DFT results

[HSE06+D3(BJ)] interstitial H atom close to the interface of amorphous HfO2 with single-layer MoS2, 0.2 Å into the amorphous HfO2 from interface 1, bonded to 1 O at charge +1, bonded to 1 Hf at charge -1 (remark: one site in one model; shallow levels aren't counted): equilibrium defect charge for any Fermi-level position within the band gap of monolayer MoS2 = 1 e